First-principles data

Within RPBE, orthorhombic Ti$_{2}$Sn$_{3}$ (space group Cmce) (remark: −1.43 eV and −0.50 eV on other faces) is found to have an adsorption energy of N by RPBE of -1.48 eV.